First-principles data

Crystal	Case	Functional	Remark	Stable charge state across the Si0.25Ge0.75 band gap [e]
Ge dangling bond (backed by two Ge and one Si) with added SH near the interface of SiO2 on relaxed Si0.25Ge0.75(001)	located in Si0.25Ge0.75, interface 2 at a distance of 0.5 Å	r2SCAN	one site in one model; shallow levels aren't counted; a lower structure may be missing; its depth differs with its charge	0.00